We ran DFT (r2SCAN) on Fe3Ni4 (R3m) and found that its electronic density of states near the Fermi level (within about 0.4 eV) is 0.922 states/eV per atom, its spin polarisation near the Fermi level is -69.83 % and its largest on-site spin moment is 2.920 μB.

When Zr2Ta3 (R-3m, rhombohedral) is calculated with DFT-PBEsol, the electronic density of states near the Fermi level (within about 0.4 eV) is 1.523 states/eV per atom.

When Zn substituting for Ni (site 2 of 2) in CoNi3Si8 (Pmmm) (1 in 6) is calculated with LDA (VWN), the electronic density of states near the Fermi level (within about 0.4 eV) is 0.292 states/eV per atom.

We ran optB88-vdW on NaCl-type ZnSe (remark: doubtful) and found that its electronic density of states near the Fermi level (within about 0.4 eV) is 0.257 states/eV per atom.